At the r2SCAN level, BeV4Se8 (F-43m) shows a formation energy of -0.94 eV per atom.
According to r2SCAN+rVV10, monoclinic ordered Sn0.5Ge0.5S (P21/c) has a formation energy of -0.40 eV per atom.
According to r2SCAN, hexagonal B4BeCTi3 (P-6m2) has a formation energy of -0.96 eV per atom.
According to r2SCAN, tetragonal Ga4GeO4 (I-4) has a formation energy of -1.34 eV per atom.
According to HSE06, orthorhombic Cs2SnZn (Cmcm) has a formation energy of -0.19 eV per atom.
According to r2SCAN+U, monoclinic As2Co2NiO8 (C2/m) has a formation energy of -1.40 eV per atom.
According to rev-vdW-DF2, Li2PdAg2 (P4/mmm) has a formation energy of -0.26 eV per atom.
According to HSE06+D3, Li2Be2S3 (R-3m) has a formation energy of -1.14 eV per atom.
At the r2SCAN level, cubic GeLi3Pt4 (Im-3m) shows a formation energy of -0.65 eV per atom.
According to r2SCAN+rVV10, CaSn(OH)2S2 (P-3m1) has a formation energy of -1.45 eV per atom.
At the r2SCAN level, monoclinic Nd3O14PbSn3Ta (P21) shows a formation energy of -2.62 eV per atom.
According to r2SCAN, Y3O4F (Cc) has a formation energy of -3.84 eV per atom.